Calculated properties

| formula | space group | system | functional | remark | result | measured |
|---|---|---|---|---|---|---|
| t-ZrO₂ | - | Co_Zr defect | G₀W₀@r2SCAN + r2SCAN relaxation energies | less sure for a partly filled d or f shell; a charge may not be stable; a lower state may be missing; an unsure finite-size correction; the host's gap may be too narrow; not converged with the cell's size; not checked against measurements | (−4/−5) defect level above the top of the valence band 5.66 eV | - |
| Al_Mo–V_S complex in free-standing monolayer 2H-MoS₂ | - | - | dielectric-dependent range-separated hybrid r2SCAN | such values missed their lab check | (+1/0) defect level above the top of the valence band 0.52 eV; donor ionization energy (+1/0) 2.23 eV; ε(+1/0) − E_vac -6.14 eV; acceptor ionization energy (0/−1) 1.46 eV; (0/−1) defect level below the bottom of the conduction band 1.30 eV; ε(0/-1) − E_vac -5.20 eV | - |
| polar orthorhombic HfO₂ | Pca2₁ | Ta_Hf–Y_Hf complex, ground-state configuration in each charge state | HSE06 | not checked against measurements | acceptor ionization energy (0/−1) 4.81 eV; pressure coefficient of the energy separation from the VBM up to the (0/-1) level 13 meV/GPa; d[EC − ε(0/-1)]/dP -5 meV/GPa | - |
| cassiterite (SnO₂) | - | Zn_Sn defect, net magnetization 3 μB (q = +1), 2 μB (q = 0) | HISS | the same atoms are lower as another defect; this method missed its lab check | (+1/0) defect level above the top of the valence band 1.21 eV; donor ionization energy (+1/0) 2.84 eV | - |
| GaAs | - | O_As defect, net magnetization 0 μB (q = +1), 1 μB (q = 0) | r2SCAN | one charge is never the lowest (negative U); this method missed its lab check | (+1/0) defect level above the top of the valence band 0.76 eV; donor ionization energy (+1/0) 0.20 eV | GaAs (F-43m): defect level below the conduction band 1.2 eV (for O, deep donor, one of two levels), defect level below the conduction band 1.2 eV (for O, deep donor, one of two further levels) |
| InAlP₂ | P4̄m2 | Rh_Al defect | HSE06 | less sure for a partly filled d or f shell; a charge may not be stable; a lower state may be missing | (+2/+1) defect level above the top of the valence band 0.01 eV; (+2/+1) defect level below the bottom of the conduction band 2.26 eV | - |
| sphalerite (ZnS) | - | P_S defect, net magnetization 1 μB (q = 0), 0 μB (q = -1) | HISS | this method missed its lab check | acceptor ionization energy (0/−1) 1.10 eV; (0/−1) defect level below the bottom of the conduction band 2.82 eV | ZnS (phase not stated): defect level above the valence band 550 meV, or 0.55 eV (for P, acceptor) |
| rhombohedral BaTiO₃ | - | Fe_Ti defect | r2SCAN with HSE06 band edges | not converged with the cell's size; less sure for a partly filled d or f shell; a charge may not be stable; the host's gap is unsure; this method missed its lab check | (+3/+2) defect level above the top of the valence band 0.58 eV; (+3/+2) defect level below the bottom of the conduction band 3.38 eV | - |
| Si | - | Bi_Si–Se_Si complex, ground-state configuration in each charge state | HSE06 | - | (+1/0) defect level above the top of the valence band 0.99 eV; pressure coefficient of the energy separation from the VBM up to the (+1/0) level -5 meV/GPa; d[EC − ε(+1/0)]/dP -12 meV/GPa | - |
| ZrSiO₄ | I4₁/amd | F_O–P_Si complex, ground-state configuration in each charge state | DD-r2SCAN | the pair may not be bound; not checked against measurements | (+2/0) defect level above the top of the valence band 4.66 eV; pressure coefficient of the energy separation from the VBM up to the (+2/0) level 3 meV/GPa; d[EC − ε(+2/0)]/dP 24 meV/GPa | - |
| cubic La₂O₃ | - | B_O defect | G₀W₀@r2SCAN + r2SCAN relaxation energies | r2SCAN misplaces the host's 4f levels; the host's gap may be too narrow; not converged with the cell's size; not checked against measurements | acceptor ionization energy (0/−1) 4.40 eV | - |
| Ge₄Se₃S | P1̄ | Bi_S defect, alloy with ordered site occupancies | HSE06 | may be too deep; spin-orbit coupling matters here, and is left out; not checked against measurements | acceptor ionization energy (0/−1) 0.47 eV; (0/−1) defect level below the bottom of the conduction band 0.99 eV | - |
| In3AlAs4 | P-43m | Pt on Al's site, an ordered alloy | G₀W₀@r2SCAN + r2SCAN+rVV10 relaxation energies | spin-orbit coupling matters here, and is left out; less sure for a partly filled d or f shell; a charge may not be stable; a lower state may be missing; not converged with the cell's size; not checked against measurements | (+2/+1) defect level above the top of the valence band 0.21 eV | - |
| Sn adsorbed on free-standing monolayer 1T-PtSe₂ | - | - | HSE06 | such values missed their lab check | (+1/0) defect level above the top of the valence band 0.62 eV; donor ionization energy (+1/0) 1.36 eV; ε(+1/0) − E_vac -5.51 eV | - |
| Ge4SeS3 | P-1 | Cd on Ge's site, an ordered alloy, on the 2i site with 3 S neighbours at a mean 2.44 Å | DD-RSH-CAM | a charge may not be stable | (0/−2) defect level above the top of the valence band 1.28 eV; (0/−2) defect level below the bottom of the conduction band 0.29 eV | - |
| freestanding monolayer 2H-WSe₂ with SH at the Se site | - | - | dielectric-dependent range-separated hybrid r2SCAN | a charge is only barely stable; such values missed their lab check | acceptor ionization energy (0/−1) 2.46 eV; (0/−1) defect level below the bottom of the conduction band 0.12 eV; ε(0/-1) − E_vac -3.31 eV | - |